Computed values

Within r²SCAN on r²SCAN+rVV10 geometries, a C atom (in C3NiO3; bonded to O and Ni; one of 2 alike) of the adsorbed product of the step Ni(CO)4 → Ni(CO)3* + CO on OH-terminated m-HfO2(-111) (terminal OH: 2.3 nm⁻², bridging OH: 2.3 nm⁻²) (coverage 0.76 per nm²) (remark: the product may have lower forms) is found to have an initial-state Bader charge of C (no core hole) of 0.97 e.

Within DFT-r2SCAN, an O interstitial defect next to substitutional Ga on the Si site in 4H-silicon carbide (4H polytype, charge +1, on the Si site with 4 C at 1.88 to 1.89 Å and the C site with 4 Si at 1.88 to 1.90 Å) is found to have a C Bader charge (one atom, 1.7 Å from the defect center) of -0.51 e, an average net Bader charge of 2 carbon atoms at a distance of 2.2 Å from the defect centre of -2.50 e, a Si Bader charge (one atom, 2.6 Å from the defect center) of 2.87 e, a C Bader charge (one atom, 2.6 Å from the defect center) of -2.44 e, a C Bader charge (one atom, 2.8 Å from the defect center) of -2.77 e and an average net Bader charge of 2 silicon atoms at a distance of 2.9 Å from the defect centre of 2.79 e.

Within r²SCAN on r²SCAN+rVV10 geometries, a C atom (bonded to 3 H and C) of intact adsorbed BuNH2 on clean W(110) (coverage 0.88 per nm²) is found to have an initial-state Bader charge of C (no core hole) of 0.03 e.

A C atom (bonded to 3 H and N; one of 8 alike) of intact adsorbed Sn(NMe2)4 on dried amorphous SiO2, with strained, exposed Si and 1.4 free OH per nm² (coverage 0.69 per nm²) was studied in r²SCAN on r²SCAN+rVV10 geometries (remark: one small patch, and a learned potential made the glass; the surface is metastable, as it has a lower form), where its initial-state Bader charge of C (no core hole) equals 0.29 e, its final-state partial charge on C from Bader analysis, including the charge of the core hole equals -0.78 e, its adsorbate's uptake of Bader electrons in response to core ionisation (overstates the charge transfer) equals 0.12 and its range (max − min) of C 1s shifts over like atoms in the initial-state approximation equals 0.53 eV.